Simulation summary

At the DFT-r2SCAN level, a neutral sodium-site vacancy (site 2 of 2) in ScLiNa2Cl6 (R3, rhombohedral) (40-atom cell) shows a net spin moment of the cell of 0.999 μB and a largest spin moment on one atom of 0.083 μB.